According to r2SCAN, La4RuAu3 (Pmm2, No. 25) has a formation energy of -0.75 eV/atom.